Computed values

| crystal | space group | method | calculated energy band gap [eV] |
|---|---|---|---|
| orthorhombic RbPd2I4 | Pmmm | r2SCAN+rVV10 | 0.00 |